{"formula": "Al substituting for Si at the Σ5 (310)[001] symmetric tilt grain boundary in fluorite CoSi2", "case": "solute coverage 1.12 atoms/nm²", "xc": "DFT-PBEsol", "remark": "not checked against measurements; a lower structure may exist", "E_seg (best site, relative to the matching site in bulk CoSi2, negative if bound) [eV]": -0.57}